Calculated properties

crystal	functional	remark	result
*BHN(CH3)2 → *BN(CH3)2 + *H over Mo(111)	harmonic transition-state theory on r²SCAN+rVV10//rev-vdW-DF2	the same calculation in rev-vdW-DF2 missed its lab check on barriers	log10 kf(200 °C) in s⁻¹ 11.5; log10 kf(300 °C) in s⁻¹ 11.8; log10 kf(400 °C) in s⁻¹ 12.0; log₁₀(k_−1/s⁻¹), reverse step, per site with θ = 1 for each reacting adsorbate, T = 300 °C 9.7
reaction Ru(CH3)Cp(CO)* → Ru(CH3)(Cp)* + CO* on Ru(0001)	harmonic transition-state theory on rev-vdW-DF2	this method missed its lab check on barriers	log10 kf(200 °C) in s⁻¹ 11.1; log10 kf(300 °C) in s⁻¹ 11.5; log10 kf(400 °C) in s⁻¹ 11.8; log₁₀(k_−1/s⁻¹), reverse step, per site with θ = 1 for each reacting adsorbate, T = 300 °C 6.4
splitting of SiFCH3* into CH3* and SiF* on the tetragonal MoSi2(112) surface with silicon as the outermost layer	harmonic transition-state theory on optB88-vdW//rev-vdW-DF2	the same calculation in rev-vdW-DF2 missed its lab check on barriers	log10 kf(200 °C) in s⁻¹ -0.7; log10 kf(300 °C) in s⁻¹ 1.6; log10 kf(400 °C) in s⁻¹ 3.2
CH2CCH2* → CH2CCH* + H* on the Al-terminated RuAl(100) surface	harmonic transition-state theory on RPBE//rev-vdW-DF2	-	log10 kf(200 °C) in s⁻¹ -0.8; log10 kf(300 °C) in s⁻¹ 1.6; log10 kf(400 °C) in s⁻¹ 3.3; log₁₀(k_−1/s⁻¹), reverse step, per site with θ = 1 for each reacting adsorbate, T = 300 °C 5.1; log10 of the reactive sticking coefficient at 300 °C -6.3
the reaction cyclo[C(CHC)CCHCHCH]* + O* → cyclo[C(CHC)CCCHCH]* + OH* on Ir(111)	harmonic transition-state theory on r²SCAN+rVV10//rev-vdW-DF2	the same calculation in rev-vdW-DF2 missed its lab check on barriers	log10 of the site-normalized forward rate constant in s⁻¹ at unit coverages, 200 °C -2.7; log10 of the site-normalized forward rate constant in s⁻¹ at unit coverages, 300 °C 0.2; log10 of the site-normalized forward rate constant in s⁻¹ at unit coverages, 400 °C 2.3; log₁₀(k_−1/s⁻¹), reverse step, per site with θ = 1 for each reacting adsorbate, T = 300 °C 6.2
the reaction NHN* → NH* + N* on Rh(211)	harmonic transition-state theory on r²SCAN+rVV10//rev-vdW-DF2	the same calculation in rev-vdW-DF2 missed its lab check on barriers; the slab's lower magnetic state isn't used	log10 kf(200 °C) in s⁻¹ 8.0; log10 kf(300 °C) in s⁻¹ 8.9; log10 kf(400 °C) in s⁻¹ 9.5; log₁₀(k_−1/s⁻¹), reverse step, per site with θ = 1 for each reacting adsorbate, T = 300 °C 0.0
the reaction Ti(NH3)Cl* → Ti(HCl)(NH2)* on N/Ti-terminated TiN(100)	harmonic transition-state theory on RPBE//rev-vdW-DF2	-	log10 kf(200 °C) in s⁻¹ -4.3; log10 kf(300 °C) in s⁻¹ -1.2; log10 kf(400 °C) in s⁻¹ 1.0; log10 of the reverse rate coefficient in s⁻¹ at 300 °C 11.3
*CHNH → *CNH + *H over Cu(111)	harmonic transition-state theory on RPBE//rev-vdW-DF2	-	log10 kf(200 °C) in s⁻¹ 6.7; log10 kf(300 °C) in s⁻¹ 8.0; log10 kf(400 °C) in s⁻¹ 8.8; log₁₀(k_−1/s⁻¹), reverse step, per site with θ = 1 for each reacting adsorbate, T = 300 °C 5.9
reaction Al(N(CH3)2)(EtCp)* → Al(EtCp)* + N(CH3)2* on Al/Ni-terminated NiAl(110)	harmonic transition-state theory on RPBE//rev-vdW-DF2	-	log10 kf(200 °C) in s⁻¹ 6.7; log10 kf(300 °C) in s⁻¹ 7.8; log10 kf(400 °C) in s⁻¹ 8.5; log₁₀(k_−1/s⁻¹), reverse step, per site with θ = 1 for each reacting adsorbate, T = 300 °C 9.1
Al(CH3)3* fragmentation step giving Al(CH3)2* + CH3* on an Al3Sc(111) slab with an Al/Sc mixed termination	harmonic transition-state theory on optB88-vdW//rev-vdW-DF2	the same calculation in rev-vdW-DF2 missed its lab check on barriers	log10 kf(200 °C) in s⁻¹ 9.4; log10 kf(300 °C) in s⁻¹ 9.8; log10 kf(400 °C) in s⁻¹ 10.1; log₁₀(k_−1/s⁻¹), reverse step, per site with θ = 1 for each reacting adsorbate, T = 300 °C 7.6; log10 of the reactive sticking coefficient at 300 °C 0.0
SiF3N(CH3)2(ads) → N(CH3)2(ads) + SiF3(ads) on C54-phase TiSi2(111) with Si termination	harmonic transition-state theory on r²SCAN+rVV10//rev-vdW-DF2	the same calculation in rev-vdW-DF2 missed its lab check on barriers; the barrier may be too low, as DFT didn't follow the whole path; DFT didn't follow the whole path	log10 kf(200 °C) in s⁻¹ 4.5; log10 kf(300 °C) in s⁻¹ 5.7; log10 kf(400 °C) in s⁻¹ 6.6; log₁₀(k_−1/s⁻¹), reverse step, per site with θ = 1 for each reacting adsorbate, T = 300 °C 4.0; log10 of the reactive sticking coefficient at 300 °C -6.9
reaction cyclo[CCHCHCHCH]* → CHCHCHCHC* on Ni/Si-terminated NiSi(010) (axes b < a < c)	harmonic transition-state theory on optB88-vdW//rev-vdW-DF2	the same calculation in rev-vdW-DF2 missed its lab check on barriers	log10 kf(200 °C) in s⁻¹ -3.0; log10 kf(300 °C) in s⁻¹ -0.3; log10 kf(400 °C) in s⁻¹ 1.5
the reaction AlHCl* → AlCl* + H* on Al-terminated θ-CuAl2(001)	harmonic transition-state theory on optB88-vdW//rev-vdW-DF2	the same calculation in rev-vdW-DF2 missed its lab check on barriers	log10 kf(200 °C) in s⁻¹ 6.4; log10 kf(300 °C) in s⁻¹ 7.6; log10 kf(400 °C) in s⁻¹ 8.4; log₁₀(k_−1/s⁻¹), reverse step, per site with θ = 1 for each reacting adsorbate, T = 300 °C 10.5
Al(CH3)2ClF* + IrF5* -> Ir(CH3)F5* + Al(CH3)ClF* on Al/Ir-terminated IrAl (110)	harmonic transition-state theory on r²SCAN+rVV10//rev-vdW-DF2	the same calculation in rev-vdW-DF2 missed its lab check on barriers; only an estimate, as no saddle converged	log10 of the site-normalized forward rate constant in s⁻¹ at unit coverages, 200 °C -2.0; log10 of the site-normalized forward rate constant in s⁻¹ at unit coverages, 300 °C 0.9; log10 of the site-normalized forward rate constant in s⁻¹ at unit coverages, 400 °C 3.0; log₁₀(k_−1/s⁻¹), reverse step, per site with θ = 1 for each reacting adsorbate, T = 300 °C 4.3
reaction cyclo[CH(SiCl3)CHCHCHCH]* → cyclo[CH(SiCl2)CHCHCHCH]* + Cl* on Si-terminated NiSi2(111)	harmonic transition-state theory on r²SCAN+rVV10//rev-vdW-DF2	the same calculation in rev-vdW-DF2 missed its lab check on barriers	log10 kf(200 °C) in s⁻¹ -3.9; log10 kf(300 °C) in s⁻¹ -1.0; log10 kf(400 °C) in s⁻¹ 1.1; log₁₀(k_−1/s⁻¹), reverse step, per site with θ = 1 for each reacting adsorbate, T = 300 °C -8.1; log10 of the reactive sticking coefficient at 300 °C -6.1
the reaction W((CH3)3CN)(N(CH3)2)2* → W(N(CH3)2)2* + (CH3)3CN* on W(110)	harmonic transition-state theory on optB88-vdW//rev-vdW-DF2	the same calculation in rev-vdW-DF2 missed its lab check on barriers	log10 kf(200 °C) in s⁻¹ 1.3; log10 kf(300 °C) in s⁻¹ 3.2; log10 kf(400 °C) in s⁻¹ 4.5; log₁₀(k_−1/s⁻¹), reverse step, per site with θ = 1 for each reacting adsorbate, T = 300 °C -7.6
the reaction CoCl2* → CoCl* + Cl* on Co(0001)	harmonic transition-state theory on RPBE//rev-vdW-DF2	it probably has a faster way to split	log10 kf(200 °C) in s⁻¹ 9.6; log10 kf(300 °C) in s⁻¹ 10.1; log10 kf(400 °C) in s⁻¹ 10.5; log₁₀(k_−1/s⁻¹), reverse step, per site with θ = 1 for each reacting adsorbate, T = 300 °C 8.3; log10 of the reactive sticking coefficient at 300 °C 0.0
Mo(NH2)(CO)* dissociation to Mo(NH)(CO)* and H* on the Mo/N termination of β-Mo2N(001)	harmonic transition-state theory on r²SCAN+rVV10//rev-vdW-DF2	the same calculation in rev-vdW-DF2 missed its lab check on barriers	log10 kf(200 °C) in s⁻¹ 0.9; log10 kf(300 °C) in s⁻¹ 3.1; log10 kf(400 °C) in s⁻¹ 4.6; log₁₀(k_−1/s⁻¹), reverse step, per site with θ = 1 for each reacting adsorbate, T = 300 °C 1.5